Computed values

We ran PBEsol on Ga<sub>5</sub>NiTaTi (P4/mmm) (lattice fixed to that of TiTaNiAl<sub>5</sub>) and found that its DOS near E<sub>F</sub> (about ±0.2 eV) is 0.754 states/eV per atom, its spin polarization near the Fermi level is -2.40 %, its G<sub>VRH</sub> is 63.78 GPa, its Hill-averaged Young's modulus is 164.1 GPa, its elastic tensor component C<sub>11</sub> is 196.4 GPa and its elastic tensor component C<sub>12</sub> is 110.4 GPa.
When Rh<sub>4</sub>CoEuP<sub>2</sub> (Immm) is calculated with PET-OMat-S (machine-learned potential), the G<sub>VRH</sub> is 72.28 GPa, the Hill-averaged Young's modulus is 189.0 GPa, the Voigt-Reuss-Hill Poisson ratio ν<sub>VRH</sub> is 0.308, the aggregate compressional wave velocity V<sub>P</sub> is 5.267 km/s, the transverse acoustic velocity v<sub>T</sub> in polycrystalline form is 2.776 km/s and the θ<sub>D</sub> from elastic constants is 373.5 K.
When C<sub>12</sub>H<sub>24</sub>N<sub>2</sub>S<sub>2</sub> (P-1) (P = 4.5 GPa) is calculated with r2SCAN+D3(BJ), the longest S bond length in the first coordination shell is 1.663 Å and the dilatation ΔV/V is -18.30 %.
When Pd<sub>9</sub>CoFe<sub>2</sub> (P4/mmm) (shear strain of +4.5% between the [001] and [100] directions) is calculated with r²SCAN, the net spin moment is 1.01 μB per atom.